Computed values

rutile GeO2 in P4_2/mnm, tetragonal, Co on the Ge site, net spin moment: 0 μB for charge -1, 1 μB for charge -2, metastable defect configuration for charge -2
functional: HISS
remark: a lower electronic state was found
mass-weighted displacement ΔQ between the charge states (-1/-2): 1.29 amu^½ Å
largest displacement of an atom between the charge states (-1/-2): 0.11 Å

diamond cubic Si, defect pair of B at a substitutional site and Al at a substitutional site, total magnetization (μB): 0 for q = 0, 1 for q = -1
functional: HISS
mass-weighted displacement ΔQ between the charge states (0/-1): 2.66 amu^½ Å
largest displacement of an atom between the charge states (0/-1): 0.43 Å

cubic Y2O3 in Ia-3, cubic, Bi on the Y site, Y site surrounded by 6 O atoms averaging 2.28 Å away, m_tot(q = -2) = 0 μB, m_tot(q = -3) = 1 μB, q = -3 not in its ground-state configuration
functional: HISS
remark: one charge is never the lowest (negative U)
mass-weighted displacement ΔQ between the charge states (-2/-3): 5.02 amu^½ Å
largest displacement of an atom between the charge states (-2/-3): 0.41 Å

diamond-cubic Ge in Fd-3m, In on Ge's site next to In on Ge's site, net spin 0 μB at charge 0 and 1 μB at charge -1
functional: HSE06
remark: the pair isn't bound at some charges
mass-weighted displacement ΔQ between the charge states (0/-1): 2.32 amu^½ Å
largest displacement of an atom between the charge states (0/-1): 0.11 Å

zinc blende InP in F-43m, cubic, Ta on the In site, total magnetization (μB): 1 for q = +1, 2 for q = 0
functional: DD-r2SCAN
mass-weighted displacement ΔQ between the charge states (+1/0): 1.42 amu^½ Å
largest displacement of an atom between the charge states (+1/0): 0.04 Å

Ga vacancy near the HfO2/GaAs(110) interface, in GaAs, 3.3 Å off interface 2, lower face (110) of GaAs against HfO2, bonded to 4 As
functional: HSE06
remark: one site in one model; the defect moves or rebonds away from this site; not converged with the cell's size; this method missed its lab check; includes rebonding
mass-weighted displacement ΔQ between the charge states (+3/+1): 28.9 amu^½ Å

interstitial Si near the interface of SiO2 on Si(001) (model 3), interface 1, 2.3 Å into a-SiO2, charge +2: bonded to 2 O + 2 Si, charge -2: bonded to 3 Si
functional: HSE06
remark: one site in one model; one charge is only metastable; includes a wider rearrangement of the stack; the defect moves or rebonds away from this site; not converged with the cell's size; its depth differs with its charge; this method missed its lab check; includes rebonding
mass-weighted displacement ΔQ between the charge states (+2/0): 14.8 amu^½ Å

β-Si3N4 in P6_3/m, hexagonal, defect pair of a missing N atom and Ti on the Si site, N site surrounded by 3 Si atoms averaging 1.74 Å away, m_tot(q = -1) = 0 μB, m_tot(q = -2) = 1 μB, q = -1 not in its ground-state configuration
functional: HSE06
mass-weighted displacement ΔQ between the charge states (-1/-2): 0.93 amu^½ Å
largest displacement of an atom between the charge states (-1/-2): 0.09 Å

wurtzite GaN, defect pair of Sc on the Ga site and F on the N site, total magnetization (μB): 1 for q = +1, 0 for q = 0
functional: DD-r2SCAN
remark: one charge is never the lowest (negative U); it has rearranged away from the named sites
mass-weighted displacement ΔQ between the charge states (+1/0): 4.13 amu^½ Å
largest displacement of an atom between the charge states (+1/0): 0.53 Å

α-Al2O3, defect pair of a missing O atom and F on the O site, net spin moment: 0 μB for charge +1, 1 μB for charge 0, metastable defect configuration for charge +1
functional: r²SCAN
mass-weighted displacement ΔQ between the charge states (+1/0): 2.86 amu^½ Å
largest displacement of an atom between the charge states (+1/0): 0.42 Å

cubic BAs in F-43m, cubic, As antisite on the B site, total magnetization (μB): 0 for q = +2, 1 for q = +1
functional: HSE06
mass-weighted displacement ΔQ between the charge states (+2/+1): 0.77 amu^½ Å
largest displacement of an atom between the charge states (+2/+1): 0.04 Å

HfZrO4 in Pc, monoclinic, Si on the Hf site, total magnetization (μB): 1 for q = +1, 0 for q = 0
functional: r²SCAN
remark: it has rearranged away from the named sites
mass-weighted displacement ΔQ between the charge states (+1/0): 3.26 amu^½ Å
largest displacement of an atom between the charge states (+1/0): 0.32 Å

quartz (SiO2) in P3_221, trigonal, defect pair of Sn on the Si site and P on the Si site, total magnetization (μB): 0 for q = +1, 1 for q = 0
functional: HSE06
mass-weighted displacement ΔQ between the charge states (+1/0): 6.45 amu^½ Å
largest displacement of an atom between the charge states (+1/0): 0.74 Å

cubic C in Fd-3m, cubic, defect pair of a vacancy and Mg at a substitutional site, total magnetization (μB): 2 for q = -2, 1 for q = -3
functional: r²SCAN
remark: an unsure charge correction
mass-weighted displacement ΔQ between the charge states (-2/-3): 0.14 amu^½ Å
largest displacement of an atom between the charge states (-2/-3): 0.01 Å

interstitial H near the interface of Si3N4 on Si(111), 3.1 Å into the amorphous Si3N4 from interface 2, bonded to 2 Si at charge +1, bonded to 1 Si at charge -1
functional: HSE06
remark: one site in one model; one charge is only metastable; includes a wider rearrangement of the stack; not converged with the cell's size; its depth differs with its charge; this method missed its lab check; includes rebonding
mass-weighted displacement ΔQ between the charge states (+1/-1): 17.9 amu^½ Å

rhombohedral LaAlO3 in R-3c, rhombohedral, Sr on the La site, total magnetization (μB): 1 for q = 0, 0 for q = -1
functional: DD-r2SCAN
mass-weighted displacement ΔQ between the charge states (0/-1): 2.61 amu^½ Å
largest displacement of an atom between the charge states (0/-1): 0.12 Å

rutile TiO2 in P4_2/mnm, tetragonal, Cu on the Ti site, total magnetization (μB): 2 for q = -1, 1 for q = -2
functional: DD-r2SCAN
remark: depends on the cell's size
mass-weighted displacement ΔQ between the charge states (-1/-2): 2.82 amu^½ Å
largest displacement of an atom between the charge states (-1/-2): 0.13 Å

monoclinic ZrO2 in P2_1/c, monoclinic, Be on the Zr site, total magnetization (μB): 1 for q = -1, 0 for q = -2
functional: HISS
remark: it has rearranged away from the named sites; one charge is never the lowest (negative U)
mass-weighted displacement ΔQ between the charge states (-1/-2): 2.56 amu^½ Å
largest displacement of an atom between the charge states (-1/-2): 0.22 Å

InGaZnO4 in P2/m, N on O's site next to Zn on Ga's site, with its cations ordered, on the O site with 2 Ga + 2 Zn neighbours at a mean 1.99 Å, net spin 2 μB at charge +2 and 1 μB at charge +1, in a metastable form at charge +1
functional: HISS
remark: one charge is never the lowest (negative U)
mass-weighted displacement ΔQ between the charge states (+2/+1): 3.38 amu^½ Å
largest displacement of an atom between the charge states (+2/+1): 0.21 Å

4H-SiC in P63mc, N on C's site next to interstitial N, on the hexagonal site of C, net spin 1 μB at charge +1 and 0 μB at charge 0, in a metastable form at charge +1
functional: HISS
mass-weighted displacement ΔQ between the charge states (+1/0): 0.90 amu^½ Å
largest displacement of an atom between the charge states (+1/0): 0.09 Å

interstitial O near the interface of SiO2 on GaN(1-100), 0.5 Å into the amorphous SiO2 from interface 1, bonded to 2 Si at charge 0, bonded to 2 Si at charge -2
functional: HSE06
remark: one site in one model; a metastable level; the defect moves or rebonds away from this site; not converged with the cell's size; this method missed its lab check; includes rebonding
mass-weighted displacement ΔQ between the charge states (-1/-2): 7.8 amu^½ Å

baddeleyite-type HfO2, defect pair of a missing O atom and Si on the Hf site, O site surrounded by 3 Hf atoms averaging 2.08 Å away, m_tot(q = +1) = 1 μB, m_tot(q = 0) = 0 μB, q = +1 not in its ground-state configuration
functional: HSE06
remark: one charge is never the lowest (negative U)
mass-weighted displacement ΔQ between the charge states (+1/0): 3.51 amu^½ Å
largest displacement of an atom between the charge states (+1/0): 0.38 Å

w-AlN, defect pair of a missing N atom and Ga on the Al site, total magnetization (μB): 0 for q = +3, 1 for q = +2
functional: DD-r2SCAN
mass-weighted displacement ΔQ between the charge states (+3/+2): 2.91 amu^½ Å
largest displacement of an atom between the charge states (+3/+2): 0.26 Å

wurtzite ZnO, defect pair of a missing Zn atom and In on the Zn site, total magnetization (μB): 2 for q = +1, 1 for q = 0
functional: HISS
mass-weighted displacement ΔQ between the charge states (+1/0): 2.75 amu^½ Å
largest displacement of an atom between the charge states (+1/0): 0.18 Å